First-principles data

r2SCAN predicts that monoclinic ordered RbTe0.75Se0.25 [Pm] has a ⟨d_NN⟩ (Rb site, 11-fold coordination) of 3.784 angstrom.